First-principles data

a-Se-Ge-Te (25 at.% Ge and 12 at.% Te, balance Se) by r2SCAN+rVV10 (remark: a learned potential made the glass) => gravimetric density 4.375 g/cm³, Young modulus 14.720 GPa, CN_avg 2.513, average distance between bonded atoms 2.418 Å, energy of formation -0.134 eV atom⁻¹
a-SiTaON (28.5 at.% Si, 6.7 at.% Ta, 46.6 at.% O and 18.1 at.% N) by a learned potential => specific mass 3.569 g/cm³, atomic number density 71.326 atoms/nm³, mean cationic coordination number 4.175
amorphous silicon aluminum boron oxide (Si$_{0.58}$Al$_{0.33}$B$_{0.09}$O$_{1.79}$) by r2SCAN+rVV10 (remark: a learned potential made the glass) => specific mass 2.45 g/cm³
a-ITO (Sn:In = 56:44) by r2SCAN+rVV10 (remark: a learned potential made the glass) => gravimetric density 6.724 g/cm³, Young modulus 127.335 GPa, mean cationic coordination number ⟨CN⟩ 5.849, average distance between bonded atoms 2.112 Å, energy of formation -1.772 eV atom⁻¹
amorphous Ge39Se61 by r2SCAN+rVV10 (remark: a learned potential made the glass) => gravimetric density 4.451 g/cm³, Young modulus 20.970 GPa, CN_avg 2.743, average distance between bonded atoms 2.404 Å, energy of formation -0.185 eV atom⁻¹
amorphous lanthanum barium aluminum titanium oxide (La$_{0.48}$Ba$_{0.24}$Al$_{0.17}$Ti$_{0.11}$O$_{1.435}$) by r2SCAN+rVV10 (remark: a learned potential made the glass) => gravimetric density 5.352 g/cm³, Young modulus 60.388 GPa, mean cationic coordination number ⟨CN⟩ 5.877, average distance between bonded atoms 2.410 Å, energy of formation -3.449 eV atom⁻¹
a-SiSrON (34.4 at.% Si, 3.8 at.% Sr, 40.2 at.% O and 21.6 at.% N) by a learned potential => specific mass 2.822 g/cm³, atomic number density 75.666 atoms/nm³, mean cationic coordination number 4.301
Co-P-B amorphous alloy (24 at.% P and 9 at.% B, balance Co) by r²SCAN (remark: a learned potential made the glass) => gravimetric density 7.588 g/cm³, CN_avg 11.2, average distance between bonded atoms 2.415 Å, energy of formation -0.178 eV atom⁻¹
amorphous Y40Al30Hf17Ta13 oxide by r2SCAN+rVV10 (remark: a learned potential made the glass) => gravimetric density 6.101 g/cm³, Young modulus 136.649 GPa, mean cationic coordination number ⟨CN⟩ 5.909, average distance between bonded atoms 2.122 Å, energy of formation -3.557 eV atom⁻¹
amorphous Si59Al26Mg15 oxide by r2SCAN+rVV10 (remark: a learned potential made the glass) => gravimetric density 2.579 g/cm³, Young modulus 85.622 GPa, mean cationic coordination number ⟨CN⟩ 4.188, average distance between bonded atoms 1.737 Å, energy of formation -3.002 eV atom⁻¹
W$_{5}$Ir$_{4}$Ta amorphous alloy by r²SCAN (remark: a learned potential made the glass) => specific mass 19.5 g/cm³
Fe-B-Si amorphous alloy (13 at.% B and 11 at.% Si, balance Fe) by r²SCAN (remark: a learned potential made the glass) => gravimetric density 7.071 g/cm³, CN_avg 12.19, average distance between bonded atoms 2.507 Å, energy of formation -0.020 eV atom⁻¹